Computed values

formula; space group; case; method; remark; result
Ba3In2O6; I4/mmm, tetragonal; oxygen interstitial; r2SCAN with HSE06 band edges; further charges may be stable; "E(−/2−) - E_VBM 0.75 eV; E_CBM - E(−/2−) 1.35 eV"
C16H12K2O6; P2_1/c, monoclinic; chlorine incorporated on the oxygen sublattice, site 4e at 0.08 0.66 0.32; DD-RSH-CAM; -; "E(+/0) - E_VBM 3.81 eV; E_CBM - E(+/0) 2.79 eV; E(0/−) - E_VBM 6.47 eV; E_CBM - E(0/−) 0.13 eV"
Ga2O3; -; Na migration by the interstitial mechanism, β-phase, charge +1; CCSD(T) embedded in RPA+; this method missed its lab check; Em along [0 1 0] 0.39 eV
BaMg2FeH8; P-3m1, trigonal; (10-11) facet, terminated by a half layer of Ba over 2 H; r²SCAN; -; "energy of filled surface states above the top of the valence band 0.19 eV; scalar surface stress ½ Tr f (positive if tensile) -0.1 N/m"
GdxY1−xVO3 (x = 0.75); Pnma, orthorhombic; random alloy; r2SCAN+U; -; volume 11.5 Å³/atom
CsK2Ho(PO4)2; P-3m1, trigonal; vacant cesium site, in the growth that favours it most; r2SCAN with HSE06 band edges; further charges may be stable; "E_form at the VBM (q = 0) 1.55 eV; E_form at the VBM (q = -1) 3.12 eV"
triclinic KGdMo2O8; -; (01-1) facet, terminated by O over 2 O, from the bulk band edges; HSE; -; ionization potential (IP) 8.54 eV
ZnGa3ON3; P1, triclinic; sulfur incorporated on the nitrogen sublattice, site 1a at 0.15 0.33 0.44; r2SCAN with HSE06 band edges; further charges may be stable; E_CBM - E(+/0) 0.03 eV
AgAlP2S6; Fdd2, orthorhombic; vacant aluminum site; r2SCAN with HSE06 band edges; further charges may be stable; "no. of unpaired e⁻ (charge 0) 1; no. of unpaired e⁻ (charge -3) 0.00"
MnCoP; Pnma; neutral Mn vacancy, Mn-rich; r²SCAN; -; E_f 1.39 eV
BaLa2ZnO5; I4/mcm, tetragonal; europium incorporated on the lanthanum sublattice; r2SCAN with HSE06 band edges; -; "E(0/−) - E_VBM 2.73 eV; E_CBM - E(0/−) 1.93 eV"
MgZn3Se4; P-43m, cubic; vacant magnesium site; r2SCAN with HSE06 band edges; further charges may be stable; "E(−/2−) - E_VBM 1.27 eV; E_CBM - E(−/2−) 1.36 eV"